Simulation summary

[r²SCAN] Sr2PdAgIn4 [Amm2, No. 38]: compression modulus = 48 GPa
[r²SCAN] Hf2NiPtCu2Al2 [P-4m2]: compression modulus = 168 GPa
[r²SCAN] NdCu2In [Fm-3m]: compression modulus = 87 GPa
[r²SCAN] Mg2ScHf3N6 [C2/m]: compression modulus = 215 GPa
[r2SCAN+rVV10] Ag2CuSnSe4 [I-4, No. 82]: compression modulus = 60 GPa
[r2SCAN+rVV10] Pb2PdCl6 [P21/c]: compression modulus = 32 GPa
[r²SCAN] Sc2HfB6 [P6/mmm, No. 191]: compression modulus = 216 GPa
[r2SCAN+U] cubic CdMn7O12: compression modulus = 204 GPa